PBEsol, harmonic run on rock salt scandium antimonide [Fm-3m, No. 225] finished: lowest non-acoustic phonon frequency at Γ using the PBEsol functional (negative values denote imaginary modes) = 222 cm-1, highest Γ-point phonon frequency without LO-TO splitting (PBEsol) = 222 cm-1, PBEsol frequency of the softest cell-doubling mode (negative values denote imaginary modes) = 67 cm-1, PBEsol minimum phonon frequency ω_min (negative if imaginary, otherwise set to 0) = 0 cm-1, PBEsol highest phonon frequency ω_max = 240 cm-1, centroid of the PBEsol phonon density of states = 153 cm-1
r2SCAN run on monoclinic Na2ZnSnO4 [P2/m, No. 10] finished: κL along a at 300 K (BTE, r2SCAN) = 5.41 W/(m K), r2SCAN lattice thermal conductivity κL in the b direction at 300 K from the phonon Boltzmann equation = 7.69 W/(m K), c-axis lattice thermal conductivity at 300 K from the Boltzmann transport equation with r2SCAN = 4.12 W/(m K), phonon mean free path at which the normalized cumulative κL reaches 0.5 (BTE with r2SCAN, T = 300 K) = 17.0 nm, direction-averaged phonon thermal conductivity of the isotopically pure crystal at 300 K from the Boltzmann transport equation with r2SCAN = 5.73 W/(m K), 4-phonon to total scattering rate ratio for heat-carrying modes (phonon BTE, r2SCAN, 300 K) = 10.1 %
PBEsol run on orthorhombic Sc4NiGe8 [Pmm2, No. 25] finished: modulus of rigidity = 60 GPa, elastic modulus (E) = 149 GPa
r2SCAN run on orthorhombic NaHgIn4 [Cmmm, No. 65] finished: calculated bandgap = 0.00 eV
strained cells' levels (r2SCAN, without spin-orbit coupling) run on monoclinic Cu2In2Te3S [C2, No. 5] finished: hole deformation potential Ξh = 2.2 eV
r2SCAN run on orthorhombic Zr3Cu4Ga4 [Immm, No. 71] finished: mass density = 7.72 g/cm³, energy above the convex hull of competing phases = -10 meV/atom, atomization energy per atom = 4.48 eV per atom, electronic DOS g(EF) = 0.31 per eV per atom
r2SCAN run on Y2BC2 [I4/mmm], (001) surface finished: surface energy σ = 1.70 J/m²
HSE06+D3 run on ruarsite (RuAsS) [P2_1/c, No. 14] finished: atomic volume = 15.4 Å³ per atom
HSE06 run on tetragonal CuInSiTe4 [I-4, No. 82] finished: calculated bandgap = 1.80 eV
r2SCAN+rVV10 run on orthorhombic RbLi2BO3 [Pnma, No. 62] finished: heat of formation = -2.35 eV per atom
HSE06 run on rhombohedral RhBO3 [R-3c, No. 167] finished: calculated minimum direct energy gap = 3.23 eV
r2SCAN+rVV10 run on orthorhombic silver sulphate [Fddd, No. 70] finished: mass density = 5.53 g/cm³, energy above the convex hull of competing phases = -33 meV/atom, atomization energy per atom = 3.99 eV per atom [experimental value: density 5.45 g/cm³ (orthorhombic)]
strained cells' levels (r2SCAN, without spin-orbit coupling) run on monoclinic Bi2OF4 [C2/c, No. 15] finished: hole deformation potential Ξh = 2.3 eV
HSE06+D3 run on tetragonal BeSnSb2 [I-42d, No. 122] finished: heat of formation = 0.00 eV per atom
r2SCAN run on hexagonal Pr4N3Br [P6_3/mmc, No. 194] finished: plasma energy ħω_p (r2SCAN) = 2.38 eV, 300 K resistivity of 8-nm-wide square nanowires calculated with the r²SCAN functional = 315.0 micro-ohm cm, resistivity due to phonon scattering at 77 K, calculated with Ziman's formula = 49.22 micro-ohm cm, electron transport lifetime τtr at 300 K (Drude model, r2SCAN) = 2.6 fs, phonon-limited temperature coefficient of resistivity α (r2SCAN, 300 K) = 0.379 % per K, r2SCAN electrical resistivity anisotropy ratio (max/min) = 1.94
HSE06 run on Pb2(BO3)Br [P321] finished: atomic volume = 21.2 Å³ per atom